Calculated properties

Within DD-r2SCANH, SiH3I (#31) is found to have a calculated smallest direct gap of 6.561 eV.